{"formula": "BaSrMn2O5", "sg": "Pmc21", "case": "no spin", "xc": "revPBE", "remark": "doubtful: it includes the strain energy of another functional's geometry", "ΔE vs. FM start [meV per Mn atom]": 1521}